Calculated properties

zinc-blende gallium arsenide [F4̄3m] / vdW-DF-cx / theoretical band gap E_g: 0.23 eV [observed: band gap 1.43 eV (bulk)]